Computed values

When Ag2PSe4 (I-42m) is calculated with r2SCAN, the ρ is 4.92 g/cm3, the decomposition energy ΔE_d (compound minus competing phases) is 59 meV/atom, the atomization energy per atom is 2.84 eV atom⁻¹ and the DOS at the Fermi level is 0.60 per eV per atom.